With r2SCAN+rVV10, we obtain for a surface C atom (bonded to 3 H, and to Si of the adsorbate; 0.8 Å below the adsorbate-free surface's top heavy atom) beside reacted SiF4 (split into CH3F3Si (with CH3 from the slab, with no bond to the surface) and F (on Si)) on (101) surface of α-cristobalite SiO₂ bearing 2.4 trimethylsiloxy and 2.4 OH groups per square nanometer (adsorbed at an areal density of 0.61/nm²) (remark: one of several forms of this termination; other products may be lower) a bond length C-H of 1.09 Å and a bond length C-Si (to the adsorbate) of 1.82 Å.
With r2SCAN+rVV10, we obtain for a C atom (bonded to 3 H and Si; one of 3 alike) of intact adsorbed SiMe3(NMe2) on hydroxylated monoclinic ZrO₂(1̄11) surface (4.5 bridging OH/nm²) (adsorbed at an areal density of 0.75/nm²) (remark: a bond of the surface opens) a bond length C-H of 1.09 Å, a bond length C-Si of 1.87 Å and a height above the adsorbate-free surface's top heavy atom of 2.1 Å.